We ran PBEsol on HSE06 bands + spin-orbit coupling on trigonal barium hydride nitride (space group P-3m1) and found that its electron mobility (directional average, 300 K) is 56.39 cm²/(V s), its ab-plane electron mobility μ_e at T = 300 K is 60.98 cm²/(V s) and its c-axis electron mobility at 300 K is 47.22 cm²/(V s). When tetragonal SnGeO2 (space group P4mm) ((001) plane strained biaxially by -4.5%, remaining dimensions unchanged) is calculated with r2SCAN+rVV10, the minimum optical phonon frequency ω_min at the Γ point (imaginary modes negative) is 129.4 cm⁻¹. We ran PBEsol on CuAu-ordered GaAlAs2 (under 2 GPa pressure) (remark: without LO-TO splitting) and found that its top zone-centre optical mode is 378 cm⁻¹. When Sr2FeAuO6 (space group R-3) is calculated with HSE06 (remark: not the ground state), the largest atomic spin magnetic moment is 4.093 μ_B. We ran HSE06 on trigonal SnZnS2 (space group P-3m1) (remark: doubtful: it includes the strain energy of another functional's geometry) and found that its formation energy is -0.39 eV per atom. We ran LAK on orthorhombic YNiGe2 (space group Amm2) (remark: doubtful: it includes the strain energy of another functional's geometry) and found that its formation energy is -0.30 eV per atom. When TiNiSi (space group P4/nmm) is calculated with LDA, the electronic density of states near the Fermi level (within about 0.2 eV) is 0.529 states/eV per atom. We ran HSE06 on orthorhombic Ag2CdVS2Te2 (space group Fmm2) (remark: without LO-TO splitting) and found that its top zone-centre optical mode is 416 cm⁻¹.